Computed values

r2SCAN ΔSCF on r2SCAN+rVV10 geometries predicts that a surface Al atom (bonded to 7 Al, and to O of the adsorbate; 0.2 Å above the adsorbate-free surface's top heavy atom; one of 2 alike) beside intact adsorbed CO2 on bare Al(111) surface (adsorbate coverage of 0.91 per nm²) (remark: its lab check passed, but had no case like this; at best metastable, as a reacted form is lower) has a core-level Al 2p3/2 binding energy (from the Fermi level, calibrated to one measured line) of 73.07 eV, a core-level Al 2p3/2 binding-energy shift (relative to the substrate's own line) of 0.42 eV, an initial-state part of the Al 2p3/2 shift (relative to the substrate's own line) of 0.32 eV and a final-state (screening) part of the Al 2p3/2 shift (relative to the substrate's own line) of 0.10 eV.